At the a collision-limit estimate on CCSD(T)//PBE0-D3(BJ) level, the gas-phase reaction SnMeCl3 → SnMeCl2 + Cl (remark: not checked against measurements) shows an upper-bound log10 k(p→∞) at 200 °C, with k in s⁻¹ of -23.0, an upper-bound log10 k(p→∞) at 300 °C, with k in s⁻¹ of -15.9 and an upper-bound log10 k(p→∞) at 400 °C, with k in s⁻¹ of -11.0. At the a collision-limit estimate on PBE0-D3(BJ) level, the gas-phase reaction Hf(SiH3)Cl3 → HfCl3 + SiH3 (remark: not checked against measurements) shows an upper-bound log10 k(p→∞) at 200 °C, with k in s⁻¹ of -9.7, an upper-bound log10 k(p→∞) at 300 °C, with k in s⁻¹ of -4.9 and an upper-bound log10 k(p→∞) at 400 °C, with k in s⁻¹ of -1.5.